Calculated properties

Within AMSET (on r2SCAN's bands), Cl4 Cs2 Ge1 I2 [I4/mmm] (wavelength: 193, thickness: 2000, diameter: 50, bias: 3, gap: HSE06, bands: semilocal, electron mobility: 30) (remark: with an input set by hand) is found to have a mobility of holes in the photodiode of 3.1 cm²/(V s).

Bi1 S3 Sb1 [Pnma] (wavelength: 980, thickness: 1500, diameter: 30, bias: 3, gap: HSE06, bands: hse06, hole mobility: 5.2) was studied in a device simulation on DFT inputs (remark: with an input set by hand), where its mobility of holes in the photodiode equals 5.2 cm²/(V s).

Ag2InGaO4 [C2/m] (wavelength: 355, thickness: 2000, diameter: 80, bias: 5, gap: HSE06, bands: semilocal, hole mobility: 12) was studied in a device simulation on DFT inputs (remark: with an input set by hand), where its mobility of holes in the photodiode equals 12.0 cm²/(V s).

Within a device simulation on DFT inputs, Hf1 Mg1 O3 [R-3] (wavelength: 213, thickness: 1200, diameter: 40, bias: 3, gap: HSE06, bands: semilocal, hole mobility: 2) (remark: with an input set by hand) is found to have a mobility of holes in the photodiode of 2.0 cm²/(V s).

Ga1 O3 Sc1 [C2/m] (wavelength: 193, thickness: 2000, diameter: 50, bias: 3, gap: HSE06, bands: semilocal, electron mobility: 60) was studied in AMSET (on r2SCAN's bands) (remark: with an input set by hand), where its mobility of holes in the photodiode equals 4.4 cm²/(V s).

Within AMSET (on r2SCAN's bands), pyrite-type GeO2 (wavelength: 248, thickness: 2000, diameter: 50, bias: 3, gap: HSE06, bands: semilocal, electron mobility: 190) (remark: with an input set by hand) is found to have a mobility of holes in the photodiode of 10.8 cm²/(V s).

Within a device simulation on DFT inputs, Hg1 In2 O4 [Fd-3m] (wavelength: 610, thickness: 2000, diameter: 50, bias: 3, gap: HSE06, bands: semilocal, hole mobility: 20) (remark: with an input set by hand) is found to have a mobility of holes in the photodiode of 20.0 cm²/(V s).